{"compound": "HfSn2Te2S3Se", "system": "freestanding sheet", "method": "r2SCAN meta-GGA", "remark": "doubtful: it includes the strain energy of another functional's geometry", "ΔE_mix vs. isostructural 2D HfSn2S5Se and 2D HfSn2Te5Se [meV per atom]": 33.73}